Compound	System	Theory	Remark	Result
gallium zinc oxide (amorphous, 1 Ga per 2 Zn)	O atom (bonded to 1 Ga and 2 Zn; 2.95 Å from the defect) at an O vacancy holding two H (charge +2; as one H on metal and a hydroxyl; the missing O was bonded to 1 Ga and 3 Zn; nearest metals Ga at 1.7 Å, Zn at 2.1 Å, Zn at 2.3 Å, Zn at 2.9 Å and Ga at 3.4 Å)	r2SCAN	such values missed their lab check; a learned potential made the glass	¹⁷O quadrupole coupling C_Q (eQV_zz/h) 5.80 MHz; electric-field-gradient (EFG) asymmetry η 0.39
a-InGaZnO (In:Ga:Zn = 2:3:1)	O atom (bonded to 3 Ga at 1.80 to 1.95 Å), defect-free quenched configuration #5	r2SCAN with semicore states	such values missed their lab check; a learned potential made the glass	¹⁷O quadrupole coupling C_Q (eQV_zz/h) 4.99 MHz
amorphous InGaZnO4	O atom (bonded to 2 In and 1 Zn; 3.73 Å from the defect) at an O vacancy holding one H (charge -1; as H on metal; the missing O was bonded to 3 In and 1 Zn; nearest metals In at 2.1 Å, In at 2.1 Å, In at 2.4 Å, Zn at 2.4 Å and Zn at 3.0 Å)	HSE06 on r2SCAN geometries	such values missed their lab check; a learned potential made the glass; it may ionize in a larger cell; metals trap two of the electrons, and in HSE06 such forms are almost never as stable as charge +1	¹⁷O quadrupole coupling C_Q (eQV_zz/h) 5.03 MHz
indium gallium oxide (amorphous, 2 In per 1 Ga)	O atom (bonded to 2 In and 2 Ga; 2.65 Å from the defect) at interstitial H (charge -1; as H on metal; nearest metals In at 1.8 Å, Ga at 2.5 Å, Ga at 2.8 Å, Ga at 2.9 Å and Ga at 3.0 Å)	HSE06 on r2SCAN geometries	such values missed their lab check; a learned potential made the glass; usually not the lowest form at this charge; includes a lasting rearrangement of the glass	¹⁷O quadrupole coupling C_Q (eQV_zz/h) -3.86 MHz
amorphous In-Ga oxide (In:Ga = 1:2)	O atom (bonded to 2 In and 1 Ga; 3.83 Å from the defect) at an O vacancy (charge +2; the missing O was bonded to 2 In and 2 Ga; nearest metals Ga at 2.3 Å, In at 2.4 Å, Ga at 2.4 Å, In at 2.4 Å and Ga at 3.3 Å)	r2SCAN	such values missed their lab check; a learned potential made the glass	¹⁷O quadrupole coupling C_Q (eQV_zz/h) 5.81 MHz; electric-field-gradient (EFG) asymmetry η 0.22
amorphous Ga-Zn oxide (Ga:Zn = 5:1)	O atom (bonded to 2 Ga and 1 Zn; 1.67 Å from the defect) at interstitial H (charge -1; as a hydroxyl; nearest metals Ga at 2.4 Å, Ga at 2.6 Å, Zn at 2.6 Å, Ga at 2.7 Å and Zn at 2.9 Å)	HSE06 on r2SCAN geometries	such values missed their lab check; a learned potential made the glass; metals trap two of the electrons; includes a lasting rearrangement of the glass; the sign means little, as η is near 1	¹⁷O quadrupole coupling C_Q (eQV_zz/h) -3.87 MHz
a-InGaZnO (In:Ga:Zn = 3:1:1)	O atom (bonded to 3 In; 2.76 Å from the defect) at an O vacancy (charge 0; the missing O was bonded to 1 In and 2 Ga; nearest metals In at 1.4 Å, Ga at 1.8 Å, Ga at 2.3 Å, In at 3.5 Å and In at 3.5 Å)	HSE06 on r2SCAN geometries	such values missed their lab check; a learned potential made the glass; it may ionize in a larger cell	¹⁷O quadrupole coupling C_Q (eQV_zz/h) 4.53 MHz
indium zinc oxide (amorphous, 5 In per 1 Zn)	O atom (bonded to 2 In and 2 Zn; 3.73 Å from the defect) at interstitial H (charge -1; as a hydroxyl; nearest metals Zn at 2.5 Å, In at 2.6 Å, In at 2.9 Å, In at 2.9 Å and In at 3.0 Å)	HSE06 on r2SCAN geometries	such values missed their lab check; a learned potential made the glass; it may ionize in a larger cell; metals trap two of the electrons, and in HSE06 such forms are almost never as stable as charge +1	¹⁷O quadrupole coupling C_Q (eQV_zz/h) 2.73 MHz
gallium zinc oxide (amorphous, 1 Ga per 5 Zn)	O atom (bonded to 4 Zn; 2.71 Å from the defect) at interstitial H (charge -1; as H on metal; nearest metals Zn at 1.6 Å, Zn at 1.6 Å, Zn at 2.8 Å, Zn at 2.9 Å and Zn at 3.2 Å)	r2SCAN	such values missed their lab check; a learned potential made the glass; usually not the lowest form at this charge; includes a lasting rearrangement of the glass; the sign means little, as η is near 1	¹⁷O quadrupole coupling C_Q (eQV_zz/h) 1.56 MHz; electric-field-gradient (EFG) asymmetry η 0.93
indium gallium oxide (amorphous, 1 In per 5 Ga)	O atom (bonded to 1 In and 2 Ga; 3.44 Å from the defect) at interstitial H (charge +1; as a hydroxyl; nearest metals Ga at 2.5 Å, Ga at 2.6 Å, In at 2.8 Å, Ga at 2.8 Å and In at 2.9 Å)	LAK on r2SCAN geometries	such values missed their lab check; a learned potential made the glass	¹⁷O quadrupole coupling C_Q (eQV_zz/h) 4.31 MHz
amorphous In-Ga-Zn oxide (In:Ga:Zn = 1:4:1)	O atom (bonded to 1 In, 2 Ga and 1 Zn; 2.77 Å from the defect) at interstitial H (charge -1; as H on metal; nearest metals Ga at 1.6 Å, Ga at 1.8 Å, Zn at 2.8 Å, Ga at 3.1 Å and In at 3.2 Å)	r2SCAN	such values missed their lab check; a learned potential made the glass; usually not the lowest form at this charge; the sign means little, as η is near 1	¹⁷O quadrupole coupling C_Q (eQV_zz/h) 1.97 MHz; electric-field-gradient (EFG) asymmetry η 0.94
a-InGaZnO (In:Ga:Zn = 2:1:3)	O atom (bonded to 2 In, 1 Ga and 1 Zn; 3.85 Å from the defect) at an O vacancy (charge +2; the missing O was bonded to 2 Ga and 1 Zn; nearest metals Ga at 1.4 Å, Zn at 2.2 Å, Ga at 2.5 Å, Zn at 2.7 Å and Zn at 2.8 Å)	LAK on r2SCAN geometries	such values missed their lab check; a learned potential made the glass; includes a lasting rearrangement of the glass	¹⁷O quadrupole coupling C_Q (eQV_zz/h) -2.58 MHz
a-InGaZnO (In:Ga:Zn = 2:1:2)	O atom (bonded to 1 Ga and 3 Zn; 2.43 Å from the defect) at an O vacancy holding one H (charge -1; as H on metal; the missing O was bonded to 2 In and 2 Zn; nearest metals In at 2.0 Å, Zn at 2.0 Å, In at 2.1 Å, Zn at 2.3 Å and Ga at 3.4 Å)	r2SCAN	such values missed their lab check; a learned potential made the glass; it may ionize in a larger cell; metals trap two of the electrons, and in HSE06 such forms are almost never as stable as charge +1; the sign means little, as η is near 1	¹⁷O quadrupole coupling C_Q (eQV_zz/h) -2.26 MHz; electric-field-gradient (EFG) asymmetry η 0.97
gallium zinc oxide (amorphous, 2 Ga per 1 Zn)	O atom (bonded to 1 Ga and 2 Zn; 2.17 Å from the defect) at an O vacancy holding one H (charge +1; as H on metal; the missing O was bonded to 2 Ga and 1 Zn; nearest metals Ga at 2.1 Å, Zn at 2.4 Å, Ga at 2.5 Å, Ga at 2.6 Å and Zn at 3.2 Å)	HSE06 on r2SCAN geometries	such values missed their lab check; a learned potential made the glass	¹⁷O quadrupole coupling C_Q (eQV_zz/h) 6.19 MHz
indium zinc oxide (amorphous, 2 In per 1 Zn)	O atom (bonded to 1 In and 3 Zn at 1.92 to 2.14 Å), defect-free quenched configuration #6	r2SCAN with semicore states	such values missed their lab check; a learned potential made the glass	¹⁷O quadrupole coupling C_Q (eQV_zz/h) 4.07 MHz
amorphous In-Ga oxide (In:Ga = 3:1)	O atom (of a hydroxyl; neighbours Ga at 1.88 Å (which has 5 O), In at 2.16 Å (6 O), In at 2.63 Å (6 O); H at 0.991 Å; 0.99 Å from the defect) at interstitial H (charge -1; as a hydroxyl; nearest metals Ga at 2.3 Å, Ga at 2.4 Å, In at 2.8 Å, In at 3.0 Å and In at 3.1 Å)	r2SCAN	such values missed their lab check; a learned potential made the glass; it may ionize in a larger cell; metals trap two of the electrons, and in HSE06 such forms are almost never as stable as charge +1; the sign means little, as η is near 1	¹⁷O quadrupole coupling C_Q (eQV_zz/h) 5.62 MHz; electric-field-gradient (EFG) asymmetry η 0.80
amorphous In-Ga oxide (In:Ga = 1:1)	O atom (bonded to 2 In and 1 Ga at 1.83 to 2.24 Å), defect-free, quenched sample 5	LAK on r2SCAN geometries	such values missed their lab check; a learned potential made the glass	¹⁷O quadrupole coupling C_Q (eQV_zz/h) 4.91 MHz
a-InGaZnO (In:Ga:Zn = 3:2:1)	O atom (bonded to 2 In, 1 Ga and 1 Zn; 3.40 Å from the defect) at interstitial H (charge -1; as H on metal; nearest metals Ga at 1.7 Å, Zn at 1.7 Å, Ga at 2.4 Å, In at 2.9 Å and In at 2.9 Å)	LAK on r2SCAN geometries	such values missed their lab check; a learned potential made the glass; usually not the lowest form at this charge	¹⁷O quadrupole coupling C_Q (eQV_zz/h) -3.75 MHz
Ga$_2$O$_3$ in the amorphous state	O atom (bonded to 3 Ga; to 4 Ga without the defect; 2.51 Å from the defect) at interstitial H (charge -1; as a hydroxyl; nearest metals Ga at 2.4 Å, Ga at 2.5 Å, Ga at 2.7 Å, Ga at 2.9 Å and Ga at 3.2 Å)	r2SCAN	such values missed their lab check; a learned potential made the glass; metals trap two of the electrons; includes a lasting rearrangement of the glass	¹⁷O quadrupole coupling C_Q (eQV_zz/h) 5.60 MHz; electric-field-gradient (EFG) asymmetry η 0.48
indium zinc oxide (amorphous, 1 In per 3 Zn)	O atom (bonded to 3 In and 1 Zn; 2.75 Å from the defect) at an O vacancy holding one H (charge +1; as H on metal; the missing O was bonded to 1 In and 3 Zn; nearest metals Zn at 1.8 Å, Zn at 2.0 Å, In at 2.4 Å, Zn at 2.5 Å and Zn at 3.0 Å)	LAK on r2SCAN geometries	such values missed their lab check; a learned potential made the glass	¹⁷O quadrupole coupling C_Q (eQV_zz/h) -2.52 MHz
a-InGaZnO (In:Ga:Zn = 1:2:1)	O atom (bonded to 2 Ga and 1 Zn; to 1 In, 2 Ga and 1 Zn without the defect; 2.84 Å from the defect) at interstitial H (charge +1; as a hydroxyl; nearest metals Ga at 2.5 Å, Zn at 2.5 Å, Zn at 2.6 Å, In at 2.8 Å and Ga at 3.0 Å)	r2SCAN	such values missed their lab check; a learned potential made the glass	¹⁷O quadrupole coupling C_Q (eQV_zz/h) 4.03 MHz; electric-field-gradient (EFG) asymmetry η 0.39
a-InGaZnO (In:Ga:Zn = 5:1:6)	O atom (bonded to 2 In and 1 Ga; 3.31 Å from the defect) at interstitial H (charge +1; as a hydroxyl; nearest metals In at 2.4 Å, Zn at 2.5 Å, In at 2.6 Å, In at 2.7 Å and In at 3.0 Å)	HSE06 on r2SCAN geometries	such values missed their lab check; a learned potential made the glass; the sign means little, as η is near 1	¹⁷O quadrupole coupling C_Q (eQV_zz/h) 5.56 MHz
a-InGaZnO (In:Ga:Zn = 1:3:2)	O atom (of a hydroxyl; neighbours Zn at 1.91 Å (which has 4 O), Zn at 2.01 Å (4 O), Zn at 2.09 Å (5 O); H at 0.993 Å; 0.99 Å from the defect) at interstitial H (charge +1; as a hydroxyl; nearest metals Ga at 2.3 Å, Zn at 2.4 Å, Zn at 2.4 Å, Ga at 2.7 Å and Zn at 2.7 Å)	HSE06 on r2SCAN geometries	such values missed their lab check; a learned potential made the glass; the sign means little, as η is near 1	¹⁷O quadrupole coupling C_Q (eQV_zz/h) 4.01 MHz; electric-field-gradient (EFG) asymmetry η 1
gallium zinc oxide (amorphous, 1 Ga per 1 Zn)	O atom (bonded to 1 Ga and 3 Zn; 3.74 Å from the defect) at interstitial H (charge -1; as a hydroxyl; nearest metals Zn at 2.4 Å, Zn at 2.5 Å, Ga at 2.6 Å, Ga at 2.7 Å and Zn at 2.7 Å)	r2SCAN	such values missed their lab check; a learned potential made the glass; metals trap two of the electrons; includes a lasting rearrangement of the glass; the sign means little, as η is near 1	¹⁷O quadrupole coupling C_Q (eQV_zz/h) 2.48 MHz; electric-field-gradient (EFG) asymmetry η 0.94